DFT results

Ge2 W1 (I4/mmm, tetragonal), ε_biax = +1% in the (001) plane by DFT-r2SCAN → lowest zone-center optical phonon frequency (negative if imaginary) 158.3 cm^-1
Fe1 V3 (Pm3̄n, cubic), ε_biax = -1.5% in the (001) plane by DFT-r2SCAN → lowest zone-center optical phonon frequency (negative if imaginary) 183.6 cm^-1
ScTiNO2 (I212121), on the lattice of YTiNO2 by DFT-HSE06 → computed band gap E_g 2.61 eV
SrRuO3 (Imma) by DFT-HSE06 → net magnetic moment μ 0.40 μB/atom [experiment: SrRuO3 (orthorhombic perovskite, Pnma): saturation moment per atom 0.28 μB]